{"formula": "wz-GaN with a cation-site In concentration of 41.7%", "case": "fully relaxed, single Ga28In20N48 SQS", "xc": "r2SCAN+rVV10", "remark": "not checked against measurements", "a-axis length [Å]": 3.325, "lattice constant c [Å]": 5.395}
{"formula": "wz-AlN with a cation-site Dy concentration of 33.3%", "case": "fully relaxed, single Al32Dy16N48 SQS", "xc": "r²SCAN", "v_L along c at constant D [km s⁻¹]": 6.84}
{"formula": "gas-phase dissociative electron attachment e⁻ + Hf(NMe2)2(NEtMe) → Hf(NMe2)2 + NEtMe⁻", "xc": "PBE0-D3(BJ)//ωB97X-D3(BJ)", "remark": "not checked against measurements", "thermochemical threshold E_th(0 K) [eV]": 3.24}
{"formula": "interstitial Ge atom in amorphous hydrogenated silicon carbonitride, a-SiCN:H, containing 39 at.% H", "case": "total cell charge +2, mean over cells of the lowest-energy site", "xc": "r²SCAN", "remark": "this method missed its lab check; the glass is a bond-switching model", "first-neighbour distance of the Ge atom [Å]": 2.05}
{"formula": "Hf(HBr)(NH) adsorbed on the Hf/N termination of HfN(100)", "xc": "rev-vdW-DF2", "remark": "this method missed its lab check; the program warned about an electronic state; a pose with a barely broken bond is lower; some starts fell apart, so it may be short-lived", "formation energy relative to Hf(s), HBr(g), NH3(g) and H2(g) [eV]": -0.55}
{"formula": "cubic Ru", "sg": "Fm-3m", "case": "stretched along [111], otherwise unconstrained", "xc": "r²SCAN", "remark": "past the first instability in r2SCAN", "true stress at 20% elongation [GPa]": 52.0, "true stress at 22.5% elongation [GPa]": 51.0, "true stress at 25% elongation [GPa]": 49.3}
{"formula": "cubic Ta", "sg": "Im-3m", "case": "stretched along [211], otherwise unconstrained", "xc": "r²SCAN", "minimum phonon frequency over q-points commensurate with a small supercell at a tensile strain of 15% (excluding acoustic modes at Γ, imaginary given as negative) [THz]": -0.20}
{"formula": "amorphous indium gallium zinc oxide (In:Ga:Zn = 1:3:2 in atomic ratio) with interstitial oxygen", "case": "site relaxing to a peroxide at q = 0, d(O–Ga) = 1.96 Å and d(O–Zn) = 2.13 Å on the first O, d(O–Ga) = 1.94, 2.19 Å on the second", "xc": "r²SCAN", "remark": "a learned potential made the glass; not checked against measurements, and a related check on crystals missed; a single hole may be bound too weakly; one site in one model", "E_CBM - E(0/1−) [eV]": 0.79, "E_CBM - E(1−/2−) [eV]": 1.00, "E(0/1−) - E_VBM [eV]": 0.80, "E(1−/2−) - E_VBM [eV]": 0.59}
{"formula": "B2 adsorbed on Si-terminated tetragonal MoSi2(112)", "xc": "optB88-vdW//rev-vdW-DF2", "remark": "the same calculation in rev-vdW-DF2 missed its lab check", "energy of formation from BH3(g) and H2(g) [eV]": -0.91}
{"formula": "hydroxylated α-Al2O3(0001), with 15.3 bridging OH per nm²", "case": "C atom (in CH3AlCl; bonded to 3 H and Al) of the adsorbed product of the step O-H* + AlMe2Cl → O-AlMeCl* + CH4, coverage 0.73 per nm²", "xc": "r2SCAN on r2SCAN+rVV10 geometries", "remark": "the product may have lower forms", "Bader charge on C in the ground state [e]": -0.69, "Bader charge on C in the core-hole state, including the charge of the hole [e]": -1.33, "adsorbate Bader electron gain in the core-hole state (overstates charge transfer)": 0.12}
{"formula": "diamond cubic Si", "sg": "Fd-3m", "case": "Pb on Si's site, neutral", "xc": "HSE06 (partly with r2SCAN force constants) + T-matrix", "remark": "not checked against measurements", "phonon-scattering resonance frequency f_res [THz]": 2.0}
{"formula": "clean (110) surface of tungsten", "case": "reaction [CH2O]* + Mo(PhEt)2 → [CH2O]Mo(PhEt)* + PhEt (Mo(PhEt)2 = bis(ethylbenzene)molybdenum) at a full inhibitor layer of trimethoxy(propyl)silane (bound by Si(nPr)(OMe)3 → SiC5H13O2* + CH2O* + ½ H2; 2.0 per nm²), cell footprint 1.48 nm²", "xc": "r2SCAN+rVV10", "remark": "not checked against measurements; from a constrained structure, not a true saddle; the true top may be higher", "ΔE_TS (vs. separated reactants) [eV]": 1.64, "activation barrier relative to the adsorbed state [eV]": 2.51}
{"formula": "conversion of Ga(OH)2(OGaF(OH)(H2O))(H2O) into GaF(OH)(OOH)(H2O) and Ga(OH)3(H2O) by reaction with H2O2 in water", "case": "non-ionized species at 1 mol·L⁻¹ in pure water, solvent not modeled explicitly", "xc": "r2SCAN-D4/SMD//B3LYP-D4", "remark": "checked against only a few measurements", "reaction Gibbs energy Δ_rG at 25 °C [kJ/mol]": 50.8}
{"formula": "reaction Rh(acac)3* → Rh(CH3C(O)CHC(CH2)O)(acac)2* + H* on Rh(111) precovered with 0.6 acac per nm²", "case": "1.57 nm² cell, acac: acetylacetonate", "xc": "harmonic transition-state theory on r2SCAN+rVV10//rev-vdW-DF2", "remark": "the same calculation in rev-vdW-DF2 missed its lab check on clean surfaces' barriers; any barrier to entering the layer is left out; the slab's lower magnetic state isn't used; may be too fast, as any rise to the separated fragments isn't counted", "log10 of the reactive sticking coefficient at 300 °C, neglecting site blocking by the layer": 0.0}
{"formula": "beta-Si3N4", "case": "Ge_{Si} center, defect charge q = 0, n_def = 1 × 10^20 cm^-3, orientation-averaged", "xc": "HSE06 (partly with r2SCAN force constants) + T-matrix and Boltzmann transport", "remark": "the same calculation in r2SCAN missed its lab check; this method makes the pure crystal's conductivity far too high", "additional thermal resistivity at 300 K [m K/kW]": 4.4}
{"formula": "a-InGaO (In:Ga = 2:1)", "case": "O atom (bonded to 2 In and 1 Ga; 2.66 Å from the defect) at interstitial H (charge +1; as a hydroxyl; nearest metals In at 2.6 Å, In at 2.6 Å, In at 2.9 Å, In at 3.2 Å and Ga at 3.4 Å)", "xc": "r²SCAN", "remark": "not checked against measurements; a learned potential made the glass; without the cell's charged background, about 0.2 eV higher per unit of positive charge; with the core hole its sign may differ", "O 1s binding energy shift in the initial-state approximation, relative to the O mean in the pristine film [eV]": -0.40, "initial-state O 1s core-level binding energy shift relative to the same atom in the defect-free structure [eV]": -0.01}